Ir2Sc4Zn in R-3m
functional: PET-OMat-S (machine-learned potential)
remark: without LO-TO splitting
highest-frequency Γ mode without LO–TO splitting: 259 cm⁻¹

BaAgAlF6 in P312, at 1.5 GPa
functional: HSE06 hybrid DFT
photon energy at which the absorption coefficient reaches 10 μm⁻¹: 8.382 eV
R(589 nm): 3.268 %
refractive index at 589 nm: 1.441
absorption index k at 589 nm: 0.000
refractive index at 193 nm: 1.545
absorption index k at 193 nm: 0.014

Bi3SbSeTe5 in R3m, +1% (0001) biaxial strain
functional: DFT-LDA
theoretical energy band gap: 0.33 eV

C5CrHfTi3 in R3m
functional: DFT-LDA
remark: doubtful: it includes the strain energy of another functional's geometry
formation energy from the elements: -0.75 eV/atom

rock-salt CaO, -2.4% (110) biaxial strain
functional: HLE17
electron effective mass: 0.65 m₀
lab value: unstrained CaO (phase not stated): electron mass = 0.5 m_e (700 K, Hall mobility)

PbSe2Zn in I-42d
functional: DFT (PBEsol)
formation energy from the elements: -0.44 eV/atom

C26H18N4Ni in Cmc21, at 1 GPa
functional: revPBE0
remark: doubtful: the k-mesh, or the interpolation on it, may be too coarse
theoretical min. direct gap: 2.700 eV

Ta2Nb7 in C2/m, at 6 GPa
functional: r2SCAN+rVV10
DOS near E_F (about ±0.2 eV): 1.316 states/eV per atom

Ag3Re5 in Cmm2, fixed Nb5Ag3 cell
functional: r2SCAN+SOC
DOS near E_F (about ±0.2 eV): 0.938 states/eV per atom

In3BSb4 in Amm2
functional: LAK
theoretical energy band gap: 0.00 eV

Nb2Rh in Fmmm
functional: HISS
compression modulus: 224 GPa

CTe2 in Pbcn, -2.4% biaxial strain in the (001) plane
functional: r2SCAN+D3(BJ)
remark: doubtful
electron effective mass: 0.61 m₀

Ca2Rh2Zn in Immm
functional: r2SCAN meta-GGA
theoretical energy band gap: 0.00 eV

LaO2TeY in I4mm, -1.6% (001) biaxial strain
functional: r2SCAN+rVV10
directional harmonic mean hole mass ⟨1/m_h*⟩⁻¹: 0.469 m₀
strain energy: 6.448 meV atom⁻¹
average in-plane stress (tensile positive): -3.219 GPa

BeCu2Se4Sn in Ama2
functional: r2SCAN meta-GGA
formation energy from the elements: -0.41 eV/atom

Ir2Ni in P-3m1
functional: r2SCAN+rVV10
DOS near E_F (about ±0.2 eV): 1.169 states/eV per atom
average v_F: 4.275 10⁵ m/s